formula	space group	case	theory	remark	mean atomic volume [Å³/atom]
Zn3SiS2F6	No. 164	-	r²SCAN+D3(BJ)	-	16
HfCrIr6	No. 123	-	MACE-MPA-0 (machine-learned potential)	-	15
PdNiInSn	No. 99	-2.4% uniaxial strain along [001]	SOGGA	-	17
ZrMo2Mn	No. 216	-	PET-OMat-S (machine-learned potential)	-	16
Ti5Rh3	No. 123	-	DFT-PBEsol	-	15
CaLa2TiP4	P2/m	-	MACE-MPA-0 (machine-learned potential)	-	23
TaV2Mo3	I4/mmm	-	DFT-PBEsol	-	15
BaCaHf2O6	Amm2	-	SevenNet-l3i5 (machine-learned potential)	-	14
Ti3Al3CN5	No. 156	-	DFT-r2SCAN	-	9
IrF4	No. 43	at 5 GPa	CHGNet 0.3.0 (machine-learned potential)	-	12
MgY2Ni4Si3	No. 115	+0.5% biaxial strain in the (110) plane	DFT-PBEsol	-	15
PdNiSi2	No. 99	-	SevenNet-l3i5 (machine-learned potential)	doubtful: it relaxed to a cell whose proportions differ from the given one's by over 8%	13